Simulation summary

According to r²SCAN on r²SCAN+rVV10 geometries, an N atom (bonded to 2 C and Hf; one of 2 alike) of intact adsorbed Hf(NEtMe)4 on Si(100)-p(2×2) (clean, buckled dimers) (coverage 0.42 × 10¹⁴ cm⁻²) has a Q_Bader of N (ground state) of -1.26 e, a Bader charge on N in the core-hole state, including the charge of the hole of -1.19 e and a Bader electrons gained by the adsorbate upon core-hole creation (overestimates the charge transfer) of 0.30.
According to RPBE on rescaled rev-vdW-DF2 geometries, a single Rh_Ir defect on a site 0.7 Å under the stepped (211) surface of Ir (remark: the same calculation in rev-vdW-DF2 missed its lab check on pure metals) has a Rh-for-Ir substitution energy vs. solid rhodium and iridium of -0.09 eV and an energy of segregation from the corresponding site 4.6 Å deep to this site (negative if favorable) of -0.02 eV.